Computed values

Formula	Symmetry	Case	Theory	Result	experiment
Cs4Mn3(AsF6)F9	Cmcm	-	r2SCAN+U	density 3.99 g/cc; energy relative to competing phases 74 meV per atom	-
HBO2	Pca21, orthorhombic	-	r2SCAN meta-GGA	density 2.63 g/cc; energy relative to competing phases 51 meV per atom; cohesive energy (E_coh) 5.51 eV/atom	HBO2 (cubic, P-43n): density 2.487 g/cm³ (single crystal)
ZnSnSe2	Pnma	-	r2SCAN+rVV10	density 5.64 g/cc; energy relative to competing phases 49 meV per atom; cohesive energy (E_coh) 3.24 eV/atom	-
PdGeAs2	Pbcn, orthorhombic	spin polarization neglected	r2SCAN+rVV10	density 7.18 g/cc; cohesive energy (E_coh) 3.88 eV/atom; N(E_F) 0.114 per eV per atom	-
Rb3Ag4F12	Im-3m, cubic	-	r2SCAN meta-GGA	density 4.82 g/cc; energy relative to competing phases 0 meV per atom; cohesive energy (E_coh) 3.16 eV/atom; N(E_F) 0.27 per eV per atom	-
WCu3	P-3, trigonal	-	r2SCAN meta-GGA	density 12.19 g/cc; energy relative to competing phases 66 meV per atom; cohesive energy (E_coh) 4.85 eV/atom; N(E_F) 0.35 per eV per atom	-
MnPtGa	F-43m, cubic	-	r2SCAN meta-GGA	density 10.01 g/cc; energy relative to competing phases 107 meV per atom; cohesive energy (E_coh) 4.47 eV/atom; N(E_F) 0.43 per eV per atom	-
FePdSnGeS4	P63mc	-	r2SCAN+rVV10	density 5.06 g/cc; energy relative to competing phases 191 meV per atom; cohesive energy (E_coh) 4.00 eV/atom; N(E_F) 0.42 per eV per atom	-
TiMoC2	P63/mmc, hexagonal	-	GGA-PBEsol	density 6.77 g/cc; N(E_F) 0.10 per eV per atom	-
Sr2LaSi	I4/mmm	-	r2SCAN meta-GGA	density 3.66 g/cc; energy relative to competing phases 196 meV per atom; cohesive energy (E_coh) 3.27 eV/atom; N(E_F) 0.76 per eV per atom	-
Y3Rh2Ge	C2/c, monoclinic	-	r2SCAN meta-GGA	density 6.88 g/cc; energy relative to competing phases 69 meV per atom; cohesive energy (E_coh) 5.39 eV/atom; N(E_F) 0.61 per eV per atom	-
CaHg2O3	C2/c, monoclinic	-	r2SCAN+rVV10	density 8.66 g/cc; energy relative to competing phases 13 meV per atom; cohesive energy (E_coh) 3.48 eV/atom	-
MgCu2Sb2	P-4m2, tetragonal	-	r2SCAN+rVV10	density 6.08 g/cc; cohesive energy (E_coh) 3.19 eV/atom; N(E_F) 0.456 per eV per atom	-
Bi2NiO5	Cc, monoclinic	-	r2SCAN+U+rVV10	density 8.51 g/cc; energy relative to competing phases 108 meV per atom	-
AgAuCF6	P-1	-	r2SCAN+rVV10	density 5.83 g/cc; energy relative to competing phases 185 meV per atom; cohesive energy (E_coh) 3.63 eV/atom	-
Ba3NbO6	P1, triclinic	-	r2SCAN meta-GGA	density 5.70 g/cc; energy relative to competing phases 93 meV per atom; cohesive energy (E_coh) 5.82 eV/atom	-
Ta2NbO8	C2, monoclinic	-	r2SCAN meta-GGA	density 6.61 g/cc; energy relative to competing phases 47 meV per atom; cohesive energy (E_coh) 6.94 eV/atom	-
Y5AsP3	R3m, rhombohedral	-	HSE06 hybrid DFT	density 4.53 g/cc; energy relative to competing phases 34 meV per atom	-
Y2Zn2TaN5	Pm	-	r2SCAN meta-GGA	density 7.01 g/cc; energy relative to competing phases 52 meV per atom; cohesive energy (E_coh) 5.45 eV/atom	-
PdTa2O7	P21212, orthorhombic	-	r2SCAN+rVV10	density 8.46 g/cc; energy relative to competing phases 24 meV per atom; cohesive energy (E_coh) 6.43 eV/atom	-
La2FeTe4	P-1, triclinic	-	r2SCAN+rVV10	density 5.95 g/cc; energy relative to competing phases 156 meV per atom; cohesive energy (E_coh) 4.59 eV/atom	-
Sb3Te7	I4/mmm	-	r2SCAN+rVV10	density 6.24 g/cc; energy relative to competing phases 187 meV per atom; cohesive energy (E_coh) 2.50 eV/atom; N(E_F) 0.52 per eV per atom	-
Sr9La6Al6Tc4O35	Immm, orthorhombic	-	r2SCAN meta-GGA	density 6.05 g/cc; energy relative to competing phases 16 meV per atom; cohesive energy (E_coh) 6.21 eV/atom	-
SmPtGeBr7	P-1, triclinic	-	r2SCAN+rVV10	density 5.30 g/cc; energy relative to competing phases 61 meV per atom	-
Ni3ZrO5	Cm, monoclinic	-	r2SCAN+U	density 6.01 g/cc; energy relative to competing phases 128 meV per atom	-
MgMnFeS3	P1, triclinic	-	r2SCAN+rVV10	density 3.85 g/cc; energy relative to competing phases 42 meV per atom; cohesive energy (E_coh) 4.31 eV/atom	-
Sn2NbSiS6	C2, monoclinic	-	r2SCAN+rVV10	density 4.00 g/cc; energy relative to competing phases 36 meV per atom; cohesive energy (E_coh) 4.48 eV/atom; N(E_F) 0.34 per eV per atom	-
Ba3FeTiN4	P4/nmm, tetragonal	-	r2SCAN meta-GGA	density 5.53 g/cc; energy relative to competing phases 99 meV per atom; cohesive energy (E_coh) 4.81 eV/atom; N(E_F) 0.23 per eV per atom	-
NaVTcO5	C2/c	-	r2SCAN meta-GGA	density 4.12 g/cc; cohesive energy (E_coh) 5.46 eV/atom	-
Ni3Ti5Cl24	P-31m, trigonal	-	r2SCAN+U+rVV10	density 2.76 g/cc; energy relative to competing phases 49 meV per atom	-
GaMoTe2	Cmmm	-	r2SCAN+rVV10	density 6.57 g/cc; energy relative to competing phases 416 meV per atom; cohesive energy (E_coh) 3.44 eV/atom; N(E_F) 0.52 per eV per atom	-
Cs3LiGe4	Pnma, orthorhombic	-	r2SCAN meta-GGA	density 4.07 g/cc; energy relative to competing phases -26 meV per atom; cohesive energy (E_coh) 2.73 eV/atom	-